First-principles data

Calculations on monoclinic HfN6Ti5 in C2/m, no. 12 (+0.8% [100] uniaxial strain) with AM05 yield a computed band gap of 0.00 eV.
With DFT-r2SCAN, we obtain for a 2D sheet of Se2Ti a lattice constant a of 3.559 Å, a mean distance to the nearest neighbour of 2.556 Å and a height between the outermost atoms of 3.042 Å.
Calculations on hexagonal N2NbTa in P-6m2, no. 187 with r²SCAN+rVV10 yield a density of states within about 0.2 eV of the Fermi level of 0.499 states/eV per atom.
Calculations on orthorhombic Mo3S8W in Imm2, no. 44 with PBE+D3(BJ) yield a longest distance from Mo to its first shell of neighbours of 2.406 Å.